Calculations on the reaction AlMe3 → AlC2H6* + CH3* (AlMe3 = trimethylaluminium) on a-SiO<sub>2</sub> with an OH site density of 4.1 sites/nm² (1.45 nm² surface unit cell, gas-phase pressure of 10 Pa) with transition-state theory on optB88-vdW//r2SCAN+rVV10 (remark: r2SCAN+rVV10 missed its lab check on sticking probabilities; one patch of a glass that a learned potential made; the slab has a lower form; with estimated vibrations) yield a log10(k/s⁻¹) from the adsorbed state at 250 °C of -12.5.
Calculations on the reaction N-H* + Ru(tmm)(CO)3 → N-Ru(CO)3(tmm·H)* (Ru(tmm)(CO)3 = tricarbonyl(trimethylenemethane)ruthenium) at a full inhibitor layer of butyltrihydroxysilane (bound by Si(nBu)(OH)3 + NH2* → SiC4H11O3* + NH3; 3.4 per nm²) on amorphous Si3N4 with 4.3 NH2 and 4.3 NH per nm² (1.16 nm² cell, gas at 10 Pa) with transition-state theory on rev-vdW-DF2//r2SCAN+rVV10 (remark: not checked against measurements; from a constrained structure, not a true saddle; its edge-sharing tetrahedra may be unusually reactive; one patch of a glass that a learned potential made; the slab has a lower form; with estimated vibrations) yield a log10(k/s⁻¹) from the adsorbed state at 250 °C of -30.7.
With transition-state theory on rev-vdW-DF2//r2SCAN+rVV10, we obtain for the reaction C3H9Si* + H2 → C3H10Si + H* at a full inhibitor layer of (dimethylamino)trimethylsilane (bound by SiMe3(NMe2) + H* → SiC3H9* + C2H7N; 2.5 per nm²) on a-HfO<sub>2</sub> with an OH site density of 6.7 sites/nm² (1.19 nm² surface unit cell, gas-phase pressure of 10 Pa) (remark: r2SCAN+rVV10 missed its lab check on layers' densities and losses; one patch of a glass that a learned potential made; with estimated vibrations) a log10(k/s⁻¹) from the adsorbed state at 250 °C of -13.3.
Calculations on the reaction MoCl5 → MoCl4* + Cl* at a full inhibitor layer of hexafluoroacetylacetone (enol) (bound by Hhfac + OH* → C5HO2F6* + H2O; 2.7 per nm²), less one molecule per cell, on a-Al<sub>2</sub>O<sub>3</sub> with an OH site density of 7.2 sites/nm² (1.11 nm² surface unit cell, gas-phase pressure of 10 Pa) with transition-state theory on HSE06-D3(BJ)//r2SCAN+rVV10 (remark: not checked against measurements; one patch of a glass that a learned potential made; the slab has a lower form; with estimated vibrations) yield a log10(k/s⁻¹) from the adsorbed state at 400 °C of 7.2.